Task: estimate the HSE06 result for Y2MgSe4 [C2/m].
Answer: calculated minimum direct band gap 2.78 eV and calculated SOC-corrected band gap 2.29 eV

Task: estimate the r²SCAN result for the InGaSnO5 (10-2) surface [P2/m].
Answer: surface formation energy 0.99 J/m²

Task: estimate the r2SCAN+rVV10 result for IrMoO5 [P-1].
Answer: D_calc 7.73 g cm⁻³, energy relative to competing phases 25 meV/atom, cohesive energy 5.57 eV per atom and total DOS at the Fermi energy 0.24 per eV per atom

Q: What does r²SCAN give for ThUTc4 [F-43m]?
A: The D_calc is 12.85 g cm⁻³, the energy relative to competing phases is 174 meV/atom, the cohesive energy is 6.07 eV per atom and the total DOS at the Fermi energy is 1.51 per eV per atom.

Task: estimate the r²SCAN result for BiOF [Pbcm].
Answer: E_f -1.95 eV per atom

Q: What does PBEsol+DMFT at 600 K with a fixed double counting give for NbMnAs [Pnma] (double counting: fixed, bands: pbesol, kelvin: 600)?
A: The magnetic-ion PDOS normalized to the total DOS at the poorer DMFT gap edge (0 when the gap is absent or determined by a wide band) is 0.00 %.

Q: What does r²SCAN give for Ta2MoN5 [C2]?
A: The magnetic moment is 0.00 μB/atom.

Q: What does r2SCAN+rVV10 give for Zn2OS [P41212]?
A: The calculated energy gap is 2.00 eV.
In experiments on ZnO0.5S0.5 (alloy), the band gap is 2.6 eV (film).

Task: estimate the r²SCAN result for Ni2TiS4 [Imma].
Answer: magnetic moment 0.01 μB/atom

Task: estimate the r2SCAN+rVV10 result for ZnSnAs2 [R3m].
Answer: calculated energy gap 0.00 eV
In experiments on ZnSnAs2 (chalcopyrite, I-42d), the band gap is 0.73 eV (at Γ).

Task: estimate the r2SCAN+U result for CuCo3O4 [P-4m2].
Answer: volume per atom 11.6 Å3/atom

Q: What does r2SCAN+U give for Co2Fe2VO6(PO4) [C2]?
A: The bulk elastic modulus is 132 GPa.